N2PbTi (space group P4/nmm) (under biaxial strain of -1.2% in the (100) plane) was studied in PET-OMAD-S (machine-learned potential), where its atomic volume equals 14 Å3/atom.
Within CHGNet 0.3.0+D3(BJ) (machine-learned potential), InN3Sc2 (space group P-3m1) (-2% [0001] uniaxial strain) is found to have an atomic volume of 11 Å3/atom.
Within r2SCAN0, Zn7Se2Te5 (space group R3m) (-2.4% biaxial strain in the (0001) plane) is found to have a computed band-gap energy of 2.4 eV.
Within MACE-MPA-0 (machine-learned potential), AgAuBi2Sn6 (space group C2) is found to have a frequency of the lowest Γ-point optical mode (negative values denote imaginary frequencies) of 18.23 cm⁻¹.